[optB88-vdW] KTlCdSnTe4(010) surface (I222), thickness t = 12.6 Å: electron affinity χ = 4.26 eV
[HSE06+D3] Li2PdI6 (P-31m), sheet, 1 layer: electron affinity χ = 5.17 eV
[r2SCAN+D3(BJ)-ATM] Ca3SeC3(11-20) surface (P-6m2), thickness t = 10.1 Å: electron affinity χ = 2.44 eV
[LDA] Ca2MoO5(100) surface (C2), thickness t = 12.9 Å: electron affinity χ = 2.91 eV
[r2SCAN+rVV10] BaCaPb(101) surface (P4/nmm), thickness t = 8.9 Å: electron affinity χ = 3.67 eV
[r2SCAN] Cd5SSe2Te2 (Cm), (010) surface, 4.4 Å film: electron affinity χ = 3.50 eV
[r2SCAN] TlSe-type In0.5Ga0.5Se(100) surface, thickness t = 4.0 Å: electron affinity χ = 5.32 eV
[LDA] MgTiN2(11-20) surface (R-3m), thickness t = 10.5 Å: electron affinity χ = 3.85 eV
[HSE03] MgCd2SSe2(100) surface (Cmc2_1), thickness t = 6.3 Å: electron affinity χ = 3.68 eV
[PBEsol] NaBeP (P63/mmc), (11-20) surface, 9.2 Å film: electron affinity χ = 3.05 eV
[HSEsol] SrSnS3(11-20) surface (R-3), thickness t = 13.6 Å: electron affinity χ = 4.34 eV
[r2SCAN] LaTaO4 (I41/a), (101) surface, 9.7 Å film: electron affinity χ = 0.79 eV
[optB88-vdW] Cu2HfSe2Te(110) surface (C2/m), thickness t = 3.8 Å: electron affinity χ = 4.54 eV
[r2SCAN] AgAlO2(110) surface (I-42d), thickness t = 7.0 Å: electron affinity χ = 4.37 eV
[HSEsol] InSiS3, sheet: electron affinity χ = 4.12 eV
[HSE06] CdGeN2 (I-42d), (110) surface, 6.9 Å film: electron affinity χ = 4.12 eV